Simulation summary

compound	system	theory	remark	result
bond-breaking step that turns adsorbed Al(C2H5)I2 into adsorbed Al(C2H5)I plus iodine adatom on Al/Sc-terminated Al3Sc(111)	-	harmonic transition-state theory on rev-vdW-DF2	this method missed its lab check on barriers	log10 k_fwd (s⁻¹) at 200 °C 11.1; log10 k_fwd (s⁻¹) at 300 °C 11.3; log10 k_fwd (s⁻¹) at 400 °C 11.5; log10 of the reverse rate coefficient in s⁻¹ per surface site at 300 °C, for unit coverages of the reacting species 10.5; reactive sticking coefficient at 300 °C (log10) 0.0
an interstitial O2 molecule in amorphous In-Ga-Zn oxide (In:Ga:Zn = 1:2:1)	charge -2, as a peroxide ion, with O bonded to Ga at 1.87 Å, In at 2.13 Å, and O bonded to Zn at 1.97 Å, In at 2.54 Å	r2SCAN	a learned potential made the glass	bond length d(O-O) 1.510 angstrom; highest harmonic vibrational frequency of the defect atoms (host fixed) 850 cm^-1; mean Bader charge on those oxygen atoms -0.73 e
zinc monoxide (ZnO)	N replacing O (N_O), defect charge -1, conc. 1E20 cm-3, w/o free-carrier scattering, directional avg.	HSE06 (partly with r2SCAN force constants) + T-matrix and Boltzmann transport	the same calculation in r2SCAN missed its lab check on dopants that give free carriers	LTC at 300 K with the defect modelled solely by its mass difference ΔM 54.1 W/m·K
m-hafnium(IV) oxide	interstitial Fe atom (Fe_i), charge +1, spin 3/2, about Ci symmetry, nucleus: Hf with 7 O at 2.04 to 2.24 Å, 3.8 Å from the atom with the most spin, mean of 2 alike	PBEsol on HSE06 geometries	hardly checked against measurements for such a metal; the isotropic part lacks core polarization	A_iso(¹⁷⁷Hf) 2.32 MHz; ¹⁷⁷Hf dipolar HFC A_dip (A∥ = A_iso + 2A_dip) 0.28 MHz